formula & method & interface energy [J/m²] \\
\hline
F-terminated diamond(110)–Ti3Sb interface & DFT (r2SCAN) & -3.75 \\
ZnSe(001)–Ti3Pd5 interface & DFT (r2SCAN) & 0.48 \\
β-Ga2O3(001)–Mg2Y interface & DFT (r2SCAN) & -4.89 \\
Ge(001)–ErSi interface & DFT (r2SCAN) & -0.14 \\
4H-SiC(000-1)–PtTe interface & DFT (r2SCAN) & 0.72 \\
Ge(111)–RhGe interface & DFT (r2SCAN) & 0.75 \\
InGaAs2(110)–α-FeSi2 interface & DFT (r2SCAN) & 1.85 \\
GaN(0001)–Sc3RuC4 interface & DFT (r2SCAN) & 0.11 \\
β-Ga2O3(-201)–Hf2Si interface & DFT (r2SCAN) & -3.46 \\
Si(001)–Nb3Te4 interface & DFT (r2SCAN) & 0.87 \\
4H-SiC(000-1)–YCu5 interface & DFT (r2SCAN) & 1.34 \\
Si(110)–OsO2 interface & DFT (r2SCAN) & -4.97 \\
ZnO(10-10)–YCu2 interface & DFT (r2SCAN) & -1.46 \\
AlN(000-1)–AuSn interface & DFT (r2SCAN) & 1.70 \\
Si(001)–Nb3Pt interface & DFT (r2SCAN) & 0.25 \\
InP(110)–IrSi interface & DFT (r2SCAN) & 1.18 \\
β-Ga2O3(001)–Ni2In interface & DFT (r2SCAN) & 1.11 \\
GaN(0001)–ZrAl3 interface & DFT (r2SCAN) & 0.01 \\
Pt2Si on SiGe(110) & DFT (r2SCAN) & 0.47 \\
Si(110)–Pt2Si interface, with interfacial Mg & DFT (r2SCAN) & 0.31 \\
AlN(0001)–Be interface & DFT (r2SCAN) & 1.80 \\
AlN(10-10)–Au interface & DFT (r2SCAN) & 1.89 \\
4H-SiC(000-1)–WP2 interface & DFT (r2SCAN) & 1.53 \\
GaAs(110)–Zr2Si interface & DFT (r2SCAN) & 0.43 \\
6H-SiC(000-1)–Sb interface & DFT (r2SCAN) & 1.49 \\
Nb3Ga on 3C-SiC(001) & DFT (r2SCAN) & 1.68 \\
c-BN(110)–LaPd5 interface & DFT (r2SCAN) & 3.28 \\
AlP(110)–ScNi interface & DFT (r2SCAN) & -0.54 \\
AlAs(110)–Mo interface & DFT (r2SCAN) & 1.40 \\
BAs(001)–Pt7Cu interface & DFT (r2SCAN) & 0.48 \\
Si(001)–HfH2 interface & DFT (r2SCAN) & 1.19 \\
Si(110)–TiPt8 interface & DFT (r2SCAN) & -1.49 \\